PdFeOTe (space group P4/nmm), [110] axis strained uniaxially by -1% | PBEsol+DMFT | calculated band gap 0.0 eV
Ba₄SSe₃ (space group Cmmm) | B3PW91 | calculated band gap 3.3 eV